Calculated properties

[DFT-PBE] benitoite-type BaZrSi₃O₉, -4.5% biaxial strain in the (0001) plane, other dimensions held: strain energy = 46.78 meV atom⁻¹, mean in-plane stress (negative in compression) = -12.47 GPa
[PET-MAD-S 1.6+D3(BJ) (machine-learned potential)] Be₄I₅Br₃ [P1, No. 1], -0.5% biaxial strain in the (001) plane: strain energy = 0.106 meV atom⁻¹, mean in-plane stress (negative in compression) = -0.098 GPa
[CHGNet 0.3.0 (machine-learned potential)] cadmium tantalum oxide (Cd₂Ta₂O₇) [Fd3̄m, No. 227], +3% biaxial strain in the (001) plane, other dimensions held: strain energy = 26.66 meV atom⁻¹, mean in-plane stress (negative in compression) = 10.14 GPa
[DFT-PBEsol] hafnium cobalt germanide (HfCo₆Ge₆) [P6/mmm, No. 191], +2.4% biaxial strain in the (0001) plane (remark: doubtful): strain energy = 15.16 meV atom⁻¹
[GFN1-xTB (tight binding)] cobalt nickel silicide (Co₃NiSi₈) [C2/m, No. 12], -1% uniaxial strain along [010]: strain energy = 0.460 meV atom⁻¹, longitudinal stress in uniaxial tension (+) or compression (−) = -1.085 GPa
[PET-OMAD-S+D3(BJ) (machine-learned potential)] nantokite (CuCl), +1.5% uniaxial strain along [110]: strain energy = 0.219 meV atom⁻¹, longitudinal stress in uniaxial tension (+) or compression (−) = 0.296 GPa
[DFT-PBE] W₂GeSi₃ [Amm2, No. 38], -1% uniaxial strain along [100]: strain energy = 1.965 meV atom⁻¹, longitudinal stress in uniaxial tension (+) or compression (−) = -4.341 GPa
[BLYP] wolframite-type ScTaO₄ [P2/c, No. 13], -4.5% biaxial strain in the (001) plane: strain energy = 48.48 meV atom⁻¹, mean in-plane stress (negative in compression) = -15.01 GPa
[DFT (LDA)] Cd₃SSeTe [P3m1, No. 156], +1.5% biaxial strain in the (0001) plane: strain energy = 3.426 meV atom⁻¹, mean in-plane stress (negative in compression) = 1.332 GPa
[SevenNet-0+D3(BJ) (machine-learned potential)] stannite Cu2HgGeS4 [I-42m], +0.75% biaxial strain in the (001) plane: strain energy = 0.434 meV atom⁻¹, mean in-plane stress (negative in compression) = 0.471 GPa
[DFT-PBE] Sn₅SiGe₆ [P31m, No. 157], +1.5% shear strain between [1-100] and [11-20]: strain energy = 0.702 meV atom⁻¹, shear stress = 0.509 GPa
[PET-MAD-S 1.6 (machine-learned potential)] Al₃B₅As₈ [Cm, No. 8], -2% biaxial strain in the (010) plane: strain energy = 9.383 meV atom⁻¹, mean in-plane stress (negative in compression) = -4.535 GPa
[MACE-MPA-0 (machine-learned potential)] TaW intermetallic [Cmmm, No. 65], -3% uniaxial strain along [010]: strain energy = 12.01 meV atom⁻¹, longitudinal stress in uniaxial tension (+) or compression (−) = -7.527 GPa
[PET-OMat-S (machine-learned potential)] cadmium oxide (CdO) [F4̄3m, No. 216], +0.75% biaxial strain in the (001) plane: strain energy = 0.330 meV atom⁻¹, mean in-plane stress (negative in compression) = 0.401 GPa
[SevenNet-l3i5 (machine-learned potential)] GeSiO4 [C2], -0.8% biaxial strain in the (001) plane: strain energy = 0.440 meV atom⁻¹, mean in-plane stress (negative in compression) = -0.546 GPa
[DFT-PBE] magnesium copper selenide (MgCu₂Se₂) [P4̄m2, No. 115], +1% uniaxial strain along [100], other dimensions held: strain energy = 0.474 meV atom⁻¹, longitudinal stress in uniaxial tension (+) or compression (−) = 0.888 GPa